vdW-DF gives GaBN2 (Pmm2) a formation energy of -0.59 eV/atom.
SevenNet-0 (machine-learned potential) predicts that CdSc2O4 (Fd-3m) has a formation energy of -2.88 eV/atom.